Computed values

At the r2SCAN level, In2 N1 Sc6 (#225) (-1.5% isotropic strain within the (111) plane) shows a density of states within about 0.2 eV of the Fermi level of 0.971 states/eV per atom, an energy relative to the unstrained cell of 5.760 meV/atom and a mean in-plane stress, positive in tension of -2.997 GPa. At the TM level, Co9ZnGa2 (P4/mmm) shows a net moment of 1.08 μB/atom. At the HSE06 level, ZnCu2Al2Te6 (P1) shows a density of states within about 0.4 eV of the Fermi level of 0.369 states/eV per atom. At the PBEsol level, ordered Sn₁.₅SiGe₀.₅N₄ (#8) (at p = 5 GPa) (remark: doubtful) shows a mean electronic relative permittivity of 6.857 and a long-wavelength refractive index (mean over directions) of 2.619. According to PBEsol, metacinnabar (mercury sulfide) (+1.2% [110] uniaxial strain) has an energy relative to the unstrained cell of 0.470 meV/atom and a uniaxial stress, positive in tension of 0.530 GPa. At the GAM level, KIn2TiCl6 (R3) (-3% uniaxial strain along [1-100]) shows a net moment of 0.10 μB/atom. At the r2SCAN level, Au4 La2 Pd3 (#69) (-3% biaxial strain in (100), no Poisson relaxation) shows a density of states within about 0.2 eV of the Fermi level of 0.373 states/eV per atom, an energy relative to the unstrained cell of 35.75 meV/atom and a mean in-plane stress, positive in tension of -10.30 GPa. At the r2SCAN level, Cs3AuGe4 (Pmmn) shows a longest distance from Ge to its first shell of neighbours of 2.737 Å. According to r²SCAN+rVV10, Al1 B3 N3 P1 (#187) has a mean electron mass of 0.31 m_e. According to PBEsol, Cd3 S2 Te1 (#186) has a volume of 27.7 Å³/atom. According to SevenNet-0 (machine-learned potential), Hf2CAs (P63/mmc) has a shear modulus (Hill average) of 72.53 GPa, a Young's modulus (Hill average) of 190.0 GPa, an elastic constant C11 of 237.2 GPa, an elastic constant C12 of 116.1 GPa, an elastic constant C13 of 133.4 GPa and an elastic constant C33 of 266.9 GPa. At the PET-OMAD-S (machine-learned potential) level, ordered Ba₀.₅Sr₀.₅PtGe₃ (#38) shows an energy of formation of -0.68 eV/atom.